| compound | case | functional | remark | Fermi level above the amorphous In2O3 VBM at which charge states +3 and +2 have equal formation energy [eV] |
|---|---|---|---|---|
| O vacancy with added N near the amorphous HfO2/amorphous In2O3 interface | 2.0 Å into the amorphous HfO2 from interface 1 | r²SCAN | one site in one model; a metastable level in HSE06; the defect moves or rebonds away from this site; includes a wider rearrangement of the stack; the same calculation in HSE06 missed its lab check | 0.90 |